amorphous InGaZnO4 with 6.9 OH per nm², surface Ga atom (bonded to 3 O, and to O of the adsorbate; 1.2 Å below the adsorbate-free surface's top heavy atom) beside intact adsorbed Si(OEt)4, coverage 0.86 per nm² by r2SCAN ΔSCF on r2SCAN+rVV10 geometries (remark: its lab check passed, but had no case like this; one small patch, and a learned potential made the glass; the surface is metastable, as it has a lower form; partly dissociated, with a bond stretched by over 18%; its calibration, in a metal, may not carry over; a bond of the surface opens) => binding energy E_b of the gallium 2p3/2 level with respect to the vacuum level of the surface without adsorbates (calibrated to one measured line) 1122.23 eV